compound  space group  system  theory  remark  result  lab value
Bi₂InSbTe₆  Cm  -  PET-OMat-S+D3(BJ) (machine-learned potential)  -  volume 32 Å³/atom  -
MoN₂Zr  P-6m2  (11-20) surface, 7.3 Å slab  DFT-LDA  doubtful: it includes the strain energy of another functional's geometry  surface energy 2.5 J/m2  -
4H-zinc(II) selenide  -  (10-10) surface, 10.3 Å slab  DFT-LDA  -  ionization potential 5.8 eV  ZnSe (F-43m): ionisation energy 6.7 eV (approximate value)
tetragonal tungsten silicide  -  (1 1 0) surface, 11.4 Å slab  DFT (r2SCAN)  doubtful: it includes the strain energy of another functional's geometry  surface energy 2.4 J/m2  -
CaCu₂Si₂  I4/mmm  (1 0 0) surface, 6.1 Å slab  DFT (PBE)  -  surface energy 1.2 J/m2  -
Cd₃S₄Se₂Zn₃  P3m1  chlorine dopant on a sulfur site (site 1 of 4), 1 of 12 replaced  DFT (PBE)  doubtful  substitution energy 0.7 eV  -
InGaN2  Cm  -  DFT (r2SCAN)  -  electron effective mass 0.10 m_e  -
W3MoSe8  Pmm2  neutral W vacancy (site 1 of 3), 24-atom cell  PBE+D3(BJ)  -  mean outward shift of the defect site's first shell of neighbours -0.037 Å; largest shift of a host atom 0.053 Å  -
CdMgO₃Zn  P3m1  -  DFT (PBEsol)  doubtful: the cell and its end members may not have kept one structure  energy of mixing from Mg2ZnO3 and Cd2ZnO3 in the P-3m1 structure 20.24 meV/atom  -
CdMg₄SeTe₄  R-3m  bismuth dopant on a tellurium site (next to 3 Cd and 3 Mg), 1 of 12 replaced  DFT (r2SCAN)  -  lattice constant a 4.145 Å; lattice constant c 51.76 Å; mean distance from the doped site to its 6 nearest neighbours 3.041 Å; change in volume per atom 0.479 %  -
ordered Sn₀.₅Ge₀.₅S  Cm  (0 1 0) surface, 4.0 Å slab  DFT (PBE)  -  surface energy 0.1 J/m2  -
Ga3Al2As5  R3m  Sn substituting for As (site 2 of 5), 20% Sn  DFT (r2SCAN)  -  calculated gap between filled and empty levels 0.000 eV  -
selenium monosulfide  P2  neutral missing sulfur atom (next to 2 Se), 24-atom supercell, Se-rich conditions  DFT-LDA  doubtful: it includes the strain energy of another functional's geometry  formation energy 1.3 eV  -
scheelite-type hafnium orthosilicate  -  (0 0 1) surface, 10.5 Å slab  DFT (PBE)  -  mean distance to the nearest neighbour 1.742 Å; distance between the film's outermost nuclei 9.607 Å; shortest distance between two atoms 1.667 Å  -
hafnium monophosphide  Fm-3m  (0 0 1) surface, 13.1 Å slab  PET-OMAD-S (machine-learned potential)  -  surface energy 0.8 J/m2  -
ordered Ta₀.₅Nb₀.₅Sb  Imm2  (1 0 0) surface, 7.3 Å slab  DFT-LDA  -  mean distance to the nearest neighbour 2.739 Å; distance between the film's outermost nuclei 6.035 Å; shortest distance between two atoms 2.622 Å  -
Al₄C₅Zr₂  R-3m  neutral missing zirconium atom, simulation box of 33 atoms  DFT (PBEsol)  -  density of states within about 0.4 eV of the Fermi level 0.344 states/eV per atom  -
CdNa₂O₄Si  C222₁  indium dopant on a silicon site, 1 of 4 replaced  DFT (r2SCAN)  -  lattice constant a 7.839 Å; lattice constant b 8.134 Å; lattice constant c 7.300 Å; mean distance from the doped site to its 4 nearest neighbours 2.036 Å; change in volume per atom 2.914 %  -
strontium titanium oxide  P4/mmm  phosphorus dopant on an oxygen site (site 2 of 2), 1-in-18 doping, with +1% equibiaxial strain parallel to (001)  DFT (PBEsol)  -  net spin moment of the cell 1 μB; largest spin moment on one atom 0.303 μB  -
CGe₃  P3m1  (11-20) surface, 7.1 Å slab  DFT (PBE)  -  electron affinity 4.2 eV  -
As₂C₂Te  P-3m1  -  PBEsol+D3(BJ)  -  density of states within about 0.2 eV of the Fermi level 0.229 states/eV per atom  -
chromium disilicide  I4/mmm  -  DFT (r2SCAN)  doubtful  density of states within about 0.2 eV of the Fermi level 0.062 states/eV per atom  -
Pd4AuAgSn4  Pm  -  DFT (PBE)  doubtful: it includes the strain energy of another functional's geometry  formation energy -0.4 eV/atom  -
Pb₃S₂Se  C2/m  (1 0 0) surface, 12.9 Å slab  DFT (PBE)  -  ionization potential 4.6 eV  -
trimagnesium diphosphide  Ia-3  arsenic dopant on a phosphorus site (site 1 of 2), 1 of 16 replaced  PET-OMat-S (machine-learned potential)  -  substitution energy 0.2 eV  -
InN₄ScY₂  C2/m  (0 1 0) surface, 6.7 Å slab  DFT (PBEsol)  -  surface energy 2.1 J/m2  -
zincblende Si₀.₅Ge₀.₅  F-43m  -  DFT-LDA  -  volume 21 Å³/atom  -
AlCdInO₄  Imma  gallium dopant on a cadmium site, 1 of 4 replaced  PW91  doubtful: it includes the strain energy of another functional's geometry  substitution energy -0.2 eV  -
Hf₃S₂Se₆Zr  -  atomically thin sheet  DFT (r2SCAN)  -  ionization potential 6.1 eV  -
AsClMg₂  R3m  -  RPBE  doubtful: the gap is so narrow that the bands may be crossed or inverted  calculated smallest direct gap 0.041 eV  -
MgCd2ZnS4  P3m1  -  HSE06@PBE  -  calculated widest gap near the Fermi level 2.690 eV; calculated gap between filled and empty levels 2.690 eV  -
diamond-cubic germanium  -  (1 1 1) surface, film thickness: 13.1 Å, termination: H  DFT (PBE)  -  surface energy relative to the bulk and H2 molecules 0.310 J/m²  -